Computed values

Compound, System, Method, Remark, Result
decomposition of Si₂Cl₆* into SiCl₂SiCl₃* and Cl* over Si/Ti-terminated TiSi₂(131) in the C54 phase (lattice constants ordered a < b < c), -, r2SCAN+rVV10//rev-vdW-DF2, the same calculation in rev-vdW-DF2 missed its lab check; the saddle is mainly another motion than the bond's breaking, energy barrier for the surface reaction from the adsorbed initial state 0.19 eV; transition-state energy relative to the gas-phase reactant -1.02 eV
elementary step CH2C(OH)CHCO* + * → CH2C(O)CHCO* + H* on Rh(100), -, r2SCAN+rVV10//rev-vdW-DF2, the same calculation in rev-vdW-DF2 missed its lab check, energy barrier for the surface reaction from the adsorbed initial state 0.50 eV; transition-state energy relative to the gas-phase reactant -3.55 eV
the reaction CH3N(CH3)CHCH* → N(CH3)2* + C2H2* on Al-terminated NiAl(100), -, optB88-vdW//rev-vdW-DF2, the same calculation in rev-vdW-DF2 missed its lab check, energy barrier for the surface reaction from the adsorbed initial state 0.51 eV
the reaction Ir(CH2CHCH2)2(CH2CHCH)* → Ir(CH2CHCH2)2* + CH2CHCH* on Ir(100), -, optB88-vdW//rev-vdW-DF2, the same calculation in rev-vdW-DF2 missed its lab check, energy barrier for the surface reaction from the adsorbed initial state 0.31 eV
splitting of adsorbed AlH(CH3)2 into adsorbed Al(CH3)2 and one hydrogen adatom on the Al-terminated (001) face of theta-phase CuAl2 precovered with chlorine at an areal density of 9.6 atoms/nm², 1.46 nm² surface supercell, r2SCAN+rVV10//rev-vdW-DF2, "the same calculation in rev-vdW-DF2 missed its lab check on clean surfaces' barriers; the surface itself rearranges; the layer rearranges into a higher form than its reference, and a lower one may exist; the layer has a lower arrangement that the search missed; may include a further rebuilding of the surface", energy barrier for the surface reaction from the adsorbed initial state 0.26 eV
the reaction N2H4* → 2 NH2* on Ru(0001) precovered with 1.3 dmpd per nm², "1.59 nm² cell, dmpd: 2,4-dimethylpentadienyl", RPBE//rev-vdW-DF2, -, "energy barrier for the surface reaction from the adsorbed initial state 0.26 eV; reverse barrier height, Eb,rev, from products at infinite separation on the surface 1.96 eV"
H2* → 2 H* on Si-terminated tetragonal WSi2(112) with 12.1 O atoms per nm² preadsorbed, 1.24 nm² surface supercell, RPBE//rev-vdW-DF2, "the surface itself rearranges; the barrier may be too high, as the path starts above the reactants' lowest state; the layer rearranges into a higher form than its reference, and a lower one may exist; may include a further rebuilding of the surface", energy barrier for the surface reaction from the adsorbed initial state 1.07 eV
the reaction HCO* → CH* + O* on Si-terminated HfSi(210) (axes b < c < a), -, r2SCAN+rVV10//rev-vdW-DF2, the same calculation in rev-vdW-DF2 missed its lab check, energy barrier for the surface reaction from the adsorbed initial state 0.75 eV
reaction MoCp2* → Mo(Cp)* + (Cp)* on Mo/Si-terminated tetragonal MoSi2(110), -, rev-vdW-DF2, this method missed its lab check, energy barrier for the surface reaction from the adsorbed initial state 0.67 eV
reaction Si2Cl6* → SiCl2SiCl3* + Cl* on Si-terminated CoSi2(111) precovered with 2.7 (EtCp) per nm², 1.49 nm² surface supercell, rev-vdW-DF2, "this method missed its lab check on clean surfaces' barriers; the barrier may be too high, as the path starts above the reactants' lowest state; the layer rearranges into a higher form than its reference, and a lower one may exist; the barrier may be too low, as DFT didn't follow the whole path", energy barrier for the surface reaction from the adsorbed initial state 1.73 eV; transition-state energy relative to the gas-phase reactant 1.31 eV
"H–P bond cleavage in adsorbed PH, leaving H* and P*, on RuAl(110) with mixed Al/Ru termination", -, RPBE//rev-vdW-DF2, -, energy barrier for the surface reaction from the adsorbed initial state 0.37 eV
on-surface decomposition of Al(N(CH3)2)3F* to Al(N(CH3)2)2F* and N(CH3)2* on the Al-terminated D023 ZrAl3(110) slab, -, RPBE//rev-vdW-DF2, -, energy barrier for the surface reaction from the adsorbed initial state 0.31 eV